* Ga dangling bond (backed by three N) with added SH near the interface of HfO2 on GaN(0001), Ga-face GaN(0001)/HfO₂, interface no. 1, 0.7 Å on the GaN side: HSE06 (remark: one site in one model; the passivant also bonds to other atoms; its depth differs with its charge) net spin moment, q = 0 0.00 μB
* an O vacancy with added 2 F near the interface of SiO2 on Si0.75Ge0.25(110) strained to Si, 0.3 Å into the amorphous SiO2 from interface 1: HSE06 (remark: one site in one model) net spin moment, q = 0 0.00 μB
* an S vacancy with added N near the interface of amorphous Al2O3 on monolayer MoS2, 1.5 Å into the monolayer MoS2 from interface 1: HSE06+D3(BJ) (remark: one site in one model) net spin moment, q = -1 0.00 μB, minimum bond length at the N atom (N–Mo bond), charge state -1 1.994 Å, IAO atomic charge of N for the defect in charge state -1 -0.70 e
* interstitial-type H defect near the boundary of non-crystalline La₂O₃ on non-crystalline SiO₂, interface 1, depth 3.1 Å into a-La₂O₃, CN(La) = 1 and CN(O) = 1 for charge +1, CN(La) = 3 for charge -1: HSE06 (remark: one site in one model; the H stays a proton, with its electrons on the stack's own atoms) net spin moment, q = 0 1 μB, minimum bond length at the H atom (H–O bond), charge state 0 0.982 Å, IAO atomic charge of H for the defect in charge state 0 0.29 e, max. Hirshfeld spin per atom (La, q = 0) 0.22 μB
* an As dangling bond (backed by two Ga and one Al) with S in place of the As near the interface of Al2O3 on As-terminated GaAs(001), 1.0 Å into the GaAs from interface 2, the lower As-terminated (001) face of GaAs against Al2O3: HSE06 (remark: one site in one model) net spin moment, q = +1 1 μB, minimum bond length at the S atom (S–Ga bond), charge state +1 2.277 Å, IAO atomic charge of S for the defect in charge state +1 -0.36 e, max. Hirshfeld spin per atom (As, q = +1) 0.73 μB
* interstitial-type O defect near the boundary of non-crystalline HfO₂ on non-crystalline In₃GaZn₂O₈, site 0.3 Å deep on the a-In₃GaZn₂O₈ side of interface 2, coordination 1 Hf + 1 In + 1 O for q = 0, 2 Hf + 1 In for q = -2: HSE06 (remark: one site in one model; its depth differs with its charge) net spin moment, q = -2 0.00 μB, minimum bond length at the O atom (O–Hf bond), charge state -2 2.051 Å, IAO atomic charge of O for the defect in charge state -2 -0.78 e
* a C dangling bond (backed by three Si) with added O near the interface of SiO2 on the polar faces of 4H-SiC, 0.9 Å into the 4H-SiC from interface 2, the C face, (000-1), of 4H-SiC against SiO2: HSE06 (remark: one site in one model) net spin moment, q = 0 1 μB, minimum bond length at the O atom (O–C bond), charge state 0 1.327 Å, IAO atomic charge of O for the defect in charge state 0 -0.38 e, max. Hirshfeld spin per atom (O, q = 0) 0.57 μB
* O vacancy near the a-SiO₂/monolayer-MoS₂ interface, 7.5 Å deep in the a-SiO₂ layer measured from interface 1, bonded to 2 Si: HSE06+D3(BJ) (remark: one site in one model) net spin moment, q = +1 1 μB, R_min(Si-Si) across the vacancy (charge +1) 3.87 Å, max. Hirshfeld spin per atom (Si, q = +1) 0.64 μB
* vacant oxygen site near the boundary between (112̄0)-oriented ZnO and its amorphous Al₂O₃ overlayer, 0.6 Å from interface 2 on the ZnO side, at a site with 1 Al and 3 Zn nearest neighbours: HSE06 (remark: one site in one model) net spin moment, q = +1 1 μB, R_min(Zn-Zn) across the vacancy (charge +1) 2.90 Å, max. Hirshfeld spin per atom (Zn, q = +1) 0.24 μB
* an O vacancy with added H near the interface of amorphous SiO2 on β-Ga2O3(-201), 1.0 Å into the β-Ga2O3 from interface 1: HSE06 (remark: one site in one model; the passivant doesn't stay bonded at the defect; the defect moves or rebonds away from this site) net spin moment, q = +2 1 μB, minimum bond length at the H atom (H–O bond), charge state +2 0.972 Å, IAO atomic charge of H for the defect in charge state +2 0.43 e, max. Hirshfeld spin per atom (Ga, q = +2) 0.56 μB
* silicon vacancy (V_Si) in the vicinity of the Si(111)-Si₃N₄ interface, 0.7 Å on the Si side of interface 1, site with 1 N and 3 Si bonded neighbours: HSE06 (remark: one site in one model) net spin moment, q = 0 0.00 μB, d_min(N-Si) across the vacancy, q = 0 1.80 Å
* B on Si's site near the interface of pseudomorphic Si0.75Ge0.25 on Si(001), depth 2.1 Å in Si₀.₇₅Ge₀.₂₅ from interface 1, 4 Si nearest neighbours: HSE06 (remark: one site in one model) net spin moment, q = -1 0.00 μB, minimum bond length at the B atom (B–Si bond), charge state -1 2.075 Å, IAO atomic charge of B for the defect in charge state -1 -0.79 e
* interstitial H near the Al₂O₃/Al₀.₂₅Ga₀.₇₅N(0001) interface, 4.6 Å inside the amorphous Al₂O₃ from interface 2, where it meets the N face (0001̄) of Al₀.₂₅Ga₀.₇₅N, charge +1 geometry bonded to 1 O, charge -1 geometry bonded to 1 Al: HSE06 (remark: one site in one model) net spin moment, q = 0 1 μB, IAO atomic charge of H for the defect in charge state 0 0.07 e, max. Hirshfeld spin per atom (H, q = 0) 0.48 μB
* In dangling bond (backed by two P and one O) with Ge in place of the In near the interface of Al2O3 on In-terminated InP(001), 0.4 Å below interface 1 on the InP side, top Al₂O₃/cation-terminated InP(001) interface: HSE06 (remark: one site in one model) net spin moment, q = 0 0.00 μB, minimum bond length at the Ge atom (Ge–O bond), charge state 0 1.922 Å, IAO atomic charge of Ge for the defect in charge state 0 0.51 e
* In substituting for Si near the a-SiO₂/a-InGaZnO₄ interface, 2.1 Å deep in the a-SiO₂ layer measured from interface 1, bonded to 4 O: HSE06 (remark: one site in one model; its depth differs with its charge) net spin moment, q = +1 0.00 μB, minimum bond length at the In atom (In–O bond), charge state +1 1.943 Å, IAO atomic charge of In for the defect in charge state +1 1.23 e
* B_Si–H complex near the SiO₂/Si(001) interface (model 2), Si side of interface 1, d = 8.0 Å: HSE06 (remark: one site in one model) net spin moment, q = -1 1 μB, max. Hirshfeld spin per atom (Si, q = -1) 0.24 μB